zirconium tritelluride [P21/m], two-dimensional crystal, 2-layer-thick film / HSE06+D3(BJ) (remark: doubtful) / work function φ 4.88 eV
WTa5(110) slab [P4/mmm], 9.2 Å thick / r2SCAN+SOC / work function φ 4.86 eV
Al2MoTi(010) slab [Imm2], 10.5 Å thick / mBEEF / work function φ 4.40 eV
Cu2Ni7(11-20) slab [P-31m], 4.3 Å thick / HSE06 (remark: doubtful: the cells may be in different spin or electronic states, so their differences needn't come from the stated change) / work function φ 4.40 eV
AlCo2YC(100) slab [Cmcm], 7.6 Å thick / LDA / work function φ 4.32 eV
RuV7(100) slab [I4/mmm], 4.2 Å thick / PBEsol / work function φ 4.71 eV
rutile ruthenia(110) slab, 15.8 Å thick / HSE06 / work function φ 5.89 eV [experimental value: RuO2 (P42/mnm): work function = 5 eV]
La2NiAu2 [C2/m], (010) surface, 4.0 Å film / PBEsol / work function φ 2.57 eV
ZrTiMo2C4 [C2/m], (010) surface, 7.7 Å film / PBEsol / work function φ 3.84 eV
Sr2PdAl [R3m], (11-20) surface, 8.7 Å film / PBEsol / work function φ 3.05 eV
BaSn3, (0001) film, about 8 Å thick, with Pb for the outermost Sn / r²SCAN / work function φ 3.55 eV
IrBaGe(100) slab [P4/nmm], 10.5 Å thick / LDA / work function φ 2.07 eV
Ag3Au(010) slab [C2/m], 5.7 Å thick / PBEsol / work function φ 4.41 eV
Fe4TaHf3(110) slab [P4/mmm], 8.7 Å thick / r²SCAN / work function φ 4.47 eV
Au8Pt(001) slab [I4/mmm], 6.1 Å thick / r²SCAN (remark: doubtful) / work function φ 5.22 eV
trimanganese silicide(001) slab [Pmmn], 12.7 Å thick / PBEsol (remark: doubtful) / work function φ 4.66 eV